Within DFT-r2SCAN, ZrTiAs (I4/mmm) is found to have a compliances at 0 K (S11 + S12) of 3.66 1/TPa, a compliances at 0 K (S13) of -1.22 1/TPa and a compliances at 0 K (S33) of 4.61 1/TPa. Y$_{2}$C electride (R-3m) was studied in r²SCAN+rVV10, where its compliances at 0 K (S11 + S12) equals 5.16 1/TPa, its compliances at 0 K (S13) equals -0.94 1/TPa and its compliances at 0 K (S33) equals 9.10 1/TPa. Within DFT-r2SCAN, Al$_{4}$CO$_{4}$ (Cmc2$_{1}$) is found to have a compliances at 0 K (S11) of 4.38 1/TPa, a compliances at 0 K (S22) of 7.65 1/TPa, a compliances at 0 K (S33) of 6.09 1/TPa, a compliances at 0 K (S12) of -1.76 1/TPa, a compliances at 0 K (S13) of -1.29 1/TPa and a compliances at 0 K (S23) of -2.21 1/TPa. NbBO4 (I41/amd) was studied in DFT-r2SCAN, where its compliances at 0 K (S11 + S12) equals 2.26 1/TPa, its compliances at 0 K (S13) equals -0.69 1/TPa and its compliances at 0 K (S33) equals 2.03 1/TPa. Within r²SCAN+U, Mn$_{3}$WO$_{6}$ (R-3) is found to have a compliances at 0 K (S11 + S12) of 4.91 1/TPa, a compliances at 0 K (S13) of -2.92 1/TPa and a compliances at 0 K (S33) of 9.42 1/TPa. Within DFT-r2SCAN, HfNi$_{4}$P$_{2}$ (P4$_{2}$/mnm) is found to have a compliances at 0 K (S11 + S12) of 3.56 1/TPa, a compliances at 0 K (S13) of -1.80 1/TPa and a compliances at 0 K (S33) of 4.85 1/TPa. Within DFT-r2SCAN, CrSi2-type TaGe$_{2}$ is found to have a compliances at 0 K (S11 + S12) of 2.95 1/TPa, a compliances at 0 K (S13) of -0.57 1/TPa and a compliances at 0 K (S33) of 2.65 1/TPa. orthorhombic perovskite GdGaO$_{3}$ was studied in DFT-r2SCAN, where its compliances at 0 K (S11) equals 5.37 1/TPa, its compliances at 0 K (S22) equals 5.11 1/TPa, its compliances at 0 K (S33) equals 4.50 1/TPa, its compliances at 0 K (S12) equals -1.92 1/TPa, its compliances at 0 K (S13) equals -1.50 1/TPa and its compliances at 0 K (S23) equals -1.45 1/TPa. Within DFT-r2SCAN, 2H-CuScO2 (P63/mmc) is found to have a compliances at 0 K (S11 + S12) of 4.23 1/TPa, a compliances at 0 K (S13) of -1.13 1/TPa and a compliances at 0 K (S33) of 3.19 1/TPa. Within r²SCAN+rVV10, Hf$_{3}$Te$_{2}$ (I4/mmm) is found to have a compliances at 0 K (S11 + S12) of 4.42 1/TPa, a compliances at 0 K (S13) of -1.36 1/TPa and a compliances at 0 K (S33) of 20.1 1/TPa. Within DFT-r2SCAN, olivine Mg$_{2}$GeO$_{4}$ is found to have a compliances at 0 K (S11) of 6.13 1/TPa, a compliances at 0 K (S22) of 5.32 1/TPa, a compliances at 0 K (S33) of 3.50 1/TPa, a compliances at 0 K (S12) of -1.55 1/TPa, a compliances at 0 K (S13) of -0.90 1/TPa and a compliances at 0 K (S23) of -0.73 1/TPa. Within DFT-r2SCAN, MoSi2-type Ti2Pd (I4/mmm) is found to have a compliances at 0 K (S11 + S12) of 6.56 1/TPa, a compliances at 0 K (S13) of -4.73 1/TPa and a compliances at 0 K (S33) of 12.6 1/TPa. Within DFT-r2SCAN, Ho$_{2}$Cu$_{2}$In (P4/mbm) is found to have a compliances at 0 K (S11 + S12) of 9.36 1/TPa, a compliances at 0 K (S13) of -5.57 1/TPa and a compliances at 0 K (S33) of 16.2 1/TPa. Within DFT-r2SCAN, SrPd$_{2}$Si$_{2}$ (I4/mmm) is found to have a compliances at 0 K (S11 + S12) of 7.08 1/TPa, a compliances at 0 K (S13) of -3.73 1/TPa and a compliances at 0 K (S33) of 11.0 1/TPa. Zr$_{3}$O (R32) was studied in DFT-r2SCAN, where its compliances at 0 K (S11 + S12) equals 3.91 1/TPa, its compliances at 0 K (S13) equals -1.47 1/TPa and its compliances at 0 K (S33) equals 5.33 1/TPa. Within DFT-r2SCAN, LaRhIn (P-62m) is found to have a compliances at 0 K (S11 + S12) of 12.2 1/TPa, a compliances at 0 K (S13) of -8.11 1/TPa and a compliances at 0 K (S33) of 19.1 1/TPa. CaMnGe (P4/nmm) was studied in DFT-r2SCAN, where its compliances at 0 K (S11 + S12) equals 9.56 1/TPa, its compliances at 0 K (S13) equals -3.82 1/TPa and its compliances at 0 K (S33) equals 14.2 1/TPa. Within DFT-r2SCAN, Y$_{3}$ScO$_{6}$ (R-3) is found to have a compliances at 0 K (S11 + S12) of 4.48 1/TPa, a compliances at 0 K (S13) of -2.56 1/TPa and a compliances at 0 K (S33) of 7.84 1/TPa. Ba$_{3}$Nb$_{2}$O$_{7}$ (I4/mmm) was studied in DFT-r2SCAN, where its compliances at 0 K (S11 + S12) equals 3.48 1/TPa, its compliances at 0 K (S13) equals -1.24 1/TPa and its compliances at 0 K (S33) equals 5.31 1/TPa. Co$_{2}$AlSi$_{2}$ (P-3m1) was studied in DFT-r2SCAN, where its compliances at 0 K (S11 + S12) equals 2.67 1/TPa, its compliances at 0 K (S13) equals -0.68 1/TPa and its compliances at 0 K (S33) equals 2.65 1/TPa. palladosilicide (Pd$_{2}$Si) was studied in DFT-r2SCAN, where its compliances at 0 K (S11 + S12) equals 6.65 1/TPa, its compliances at 0 K (S13) equals -5.50 1/TPa and its compliances at 0 K (S33) equals 14.1 1/TPa. Within DFT-r2SCAN, sapphire (Al$_{2}$O$_{3}$) is found to have a compliances at 0 K (S11 + S12) of 1.69 1/TPa, a compliances at 0 K (S13) of -0.39 1/TPa and a compliances at 0 K (S33) of 2.21 1/TPa. Within DFT-r2SCAN, MgAl$_{10}$O$_{16}$ (R3m) is found to have a compliances at 0 K (S11 + S12) of 2.08 1/TPa, a compliances at 0 K (S13) of -0.54 1/TPa and a compliances at 0 K (S33) of 2.94 1/TPa. Within DFT-r2SCAN, ScNiGa$_{2}$ (Cmcm) is found to have a compliances at 0 K (S11) of 7.08 1/TPa, a compliances at 0 K (S22) of 5.91 1/TPa, a compliances at 0 K (S33) of 8.60 1/TPa, a compliances at 0 K (S12) of -0.99 1/TPa, a compliances at 0 K (S13) of -3.92 1/TPa and a compliances at 0 K (S23) of -1.57 1/TPa.